DFT results

| formula | case | functional | remark | initial-state O 1s binding-energy shift (relative to its element's mean in the defect-free film) [eV] | initial-state O 1s binding-energy shift (relative to the same atom without the defect) [eV] |
|---|---|---|---|---|---|
| a-InGaZnO<sub>4</sub> | O atom (bonded to 2 In, 1 Ga and 1 Zn; 3.17 Å from the defect) at an O vacancy holding one H (charge -1; as H on metal; the missing O was bonded to 2 In and 1 Zn; nearest metals In at 2.0 Å, In at 2.1 Å, Zn at 2.4 Å, Ga at 2.8 Å and Ga at 2.9 Å) | r2SCAN meta-GGA | not checked against measurements; a learned potential made the glass; metals trap two of the electrons, and in HSE06 such forms are almost never as stable as charge +1; without the cell's charged background, about 0.2 eV higher per unit of positive charge; with the core hole its sign may differ | -0.41 | -0.12 |